[DFT-PBE] Cu7Ag2NiPt2 (Pmmm), -3.6% biaxial strain in the (001) plane: average volume per atom = 13 Å3/atom
[DFT-PBEsol] SiO2 (P6222): formation energy = -2.8 eV/atom; vs experimental value: SiO2 (alpha quartz, P3121): formation enthalpy = -910.94 kJ/mol
[DFT-PBE] Ge3Si3N8 (Imm2), +2.25% biaxial strain in the (100) plane: hole conductivity effective mass (directional harmonic mean) = 0.783 mₑ, energy difference ΔE with respect to the unstrained lattice = 17.18 meV per atom, average of the two in-plane principal stresses (tension taken as positive) = 12.76 GPa
[PET-MAD-S 1.6 (machine-learned potential)] PbMgSSe (R3m): formation energy = -1.1 eV/atom
[DFT-PBEsol] SnHfS2Te2, sheet, +3% uniaxial strain in its plane, at right angles to a shortest lattice vector (remark: doubtful): energy difference ΔE with respect to the unstrained lattice = 4.992 meV per atom
[DFT-PBE] PbSiGe2 (P3m1), at 4.5 GPa: average volume per atom = 25 Å3/atom
[DFT (LDA)] Ba4HfZr3O12 (Im-3m): average volume per atom = 14 Å3/atom
[DFT-PBE] LiAgGeO3 (Pmm2), -1% uniaxial strain along [001]: energy difference ΔE with respect to the unstrained lattice = 0.167 meV per atom, uniaxial tensile stress (negative in compression) = -0.221 GPa
[DFT-PBE] Al4Co6NbTa (Pmm2): average volume per atom = 13 Å3/atom
[SCAN] RuPtCo2Si4 (Pm) (remark: doubtful: it includes the strain energy of another functional's geometry): formation energy = -0.6 eV/atom
[PBE+U] MnO (I-4m2), -1.5% biaxial strain in the (001) plane: largest atomic spin magnetic moment = 4.414 Bohr magnetons; vs experimental value: unstrained MnO (Fm-3m): ordered moment = 5 μB (for Mn, neutron diffraction)
[PET-OMat-S+D3(BJ) (machine-learned potential)] Zr2GeSiO8 (I-4), -2% biaxial strain in the (100) plane: average volume per atom = 10 Å3/atom